Crystal	Space group	System	Functional	Integrated spin magnetization in the atom's Voronoi volume [electrons]
monoclinic HfO₂	P2₁/c	Sr_Hf-Cuᵢ, charge 0, spin 1/2, about C1 symmetry, nucleus: Hf with 7 O at 2.04 to 2.29 Å, 3.77 Å from the atom with the most spin	PBEsol on HSE06 geometries	0.004